First-principles data

Task: estimate the r2SCAN+rVV10 result for Sc2Ag3Sb3 (space group Im-3m, No. 229).
Answer: net magnetic moment μ 0.0 Bohr magnetons per atom